First-principles data

1. Ga substituted at the Ti position in non-crystalline Ru$_{50}$Ti$_{50}$, mean over sites: PBEsol on r2SCAN geometries (remark: the same calculation in r2SCAN missed its lab check; a learned potential made the glass; only 1 site gave a value; sites were chosen for an easy hop of the host's atom) vacancy-hop activation energy relative to Ti self-diffusion (migration barrier difference minus binding energy) -0.10 eV